Calculated properties

## Co (Fm-3m), Ge on Co's site
RPBE results
local magnetic moment on the solute atom: -0.1 μB
defect-induced change in total magnetic moment: -3.1 μB